DFT results

When cubic HfZr3Ti4Mn4Ru4 (#215) is calculated with DFT-PBEsol, the ΔE_mix vs. F-43m ZrTiMnRu and F-43m HfTiMnRu is 0.156 meV per atom, the arithmetic mean of the Voigt and Reuss shear moduli is 80.47 GPa, the E_Hill is 212.1 GPa, the highest Gamma-point phonon wavenumber of the calculated cell is 294.0 cm⁻¹, the Poisson's ratio (Voigt–Reuss–Hill average) is 0.318 and the longitudinal sound velocity vl (polycrystalline) is 5.822 km s⁻¹.